Calculated properties

PBEsol on rescaled r²SCAN geometries run on niobium disilicide (space group P6_222), unsupported Ø 0.48 nm nanowire with [2-1-10] axial orientation, made, 6 atoms/cell, cell formula Nb2Si4 (remark: partly reconstructed from the ideal cut) finished: electronic DOS per atom at the Fermi energy (smearing applied, Fermi energy in the bandgap) = 0.131 states/(eV atom)
PBEsol + non-self-consistent spin-orbit coupling run on Pt (space group Fm-3m), free-standing 1.81 nm thick (111) film, 8 atomic layers finished: DOS at E_F = 1.80 states/(eV atom)
r²SCAN run on molybdenum (space group Im-3m), free-standing (100) slab, 1.1 nm thick,, slab of 7 atomic layers, ordered F adlayer (10.1 atoms/nm²) on the top surface (remark: its moments are unsure; a lower magnetic state may have been missed) finished: DOS at E_F per conductor atom = 0.726 states/(eV atom)
PBEsol + non-self-consistent spin-orbit coupling on rescaled r²SCAN geometries run on tungsten carbide (space group P-6m2), free-standing (0001) slab, 1.28 nm thick,, 9 atomic layers, symmetric W termination finished: DOS at E_F = 0.210 states/(eV atom)